1. chalcopyrite ZnSiP$_{2}$, biaxially strained by -0.8% in the (001) plane: DFT-r2SCAN hole mass (harmonic mean over directions) 0.320 m_e, energy relative to the unstrained cell 1.152 meV/atom, mean in-plane stress, positive in tension -1.233 GPa; vs experimental value: unstrained ZnSiP2 (I-42d): hole mass = 0.4 m_e
2. YLuO$_{3}$ (space group Pnma), under biaxial strain of +3% in the (100) plane, other dimensions fixed: DFT-r2SCAN hole mass (harmonic mean over directions) 0.996 m_e, energy relative to the unstrained cell 22.75 meV/atom, mean in-plane stress, positive in tension 9.059 GPa
3. RbBaHgBi (space group F$\bar{4}$3m): WC hole mass (harmonic mean over directions) 0.367 m_e
4. C$_{4}$H$_{3}$BrN$_{2}$ (space group P2$_{1}$/c), at 3 GPa: MS-B86bl hole mass (harmonic mean over directions) 1.571 m_e
5. wurtzite GaP (space group P6$_{3}$mc), at 2 GPa: GLLB-SC hole mass (harmonic mean over directions) 0.310 m_e; vs experimental value: GaP (sphalerite, F-43m) at ambient pressure: hole mass = 0.67 m_e
6. Sn$_{6}$H$_{16}$O$_{4}$P$_{2}$ (space group P$\bar{1}$), biaxially strained by +1.5% in the (100) plane: rVV10 (remark: doubtful: it relaxed to a cell whose proportions differ from the given one's by over 8%) hole mass (harmonic mean over directions) 1.615 m_e, energy relative to the unstrained cell 0.525 meV/atom, mean in-plane stress, positive in tension 0.402 GPa
7. MgAlInGeO6 (space group R3), on the lattice of MgAlInSnO6: DFT-PBEsol hole mass (harmonic mean over directions) 2.024 m_e
8. N (space group P6$_{3}$/mmc), at 1 GPa: HSE06+D3 (remark: doubtful) hole mass (harmonic mean over directions) 2.698 m_e
9. K2HgSiTe4 (space group P4/nbm), P-42m order with 100% unlike pairs: SOGGA hole mass (harmonic mean over directions) 1.059 m_e, energy relative to the I-42m order 10.62 meV/atom
10. CaB$_{2}$Se$_{4}$ (space group I4/m): MN15-L hole mass (harmonic mean over directions) 0.817 m_e
11. NaMg$_{3}$CdP$_{3}$ (space group Pmm2): mBEEF hole mass (harmonic mean over directions) 0.532 m_e
12. YbBiO$_{4}$ (space group I4$_{1}$/amd): mBJ (remark: doubtful) hole mass (harmonic mean over directions) 2.053 m_e
13. ordered LiMg$_{0.5}$Cd$_{0.5}$Sb (space group P$\bar{4}$m2): DFT (LDA) hole mass (harmonic mean over directions) 0.154 m_e, shear modulus (Hill average) 26.85 GPa, Young's modulus (Hill average) 67.19 GPa, elastic constant C11 85.04 GPa, elastic constant C12 20.55 GPa
14. ordered Cd$_{2}$Sn$_{0.5}$Si$_{0.5}$O$_{4}$ (space group P2/m), at 6 GPa: DFT-r2SCAN (remark: doubtful) hole mass (harmonic mean over directions) 5.147 m_e
15. Ac$_{2}$SeTeH$_{2}$ (space group P$\bar{3}$m1): M06-SX (remark: doubtful) hole mass (harmonic mean over directions) 0.929 m_e
16. Mg2In2Se3Te2 (space group P-3m1): vdW-DF-C09 hole mass (harmonic mean over directions) 0.309 m_e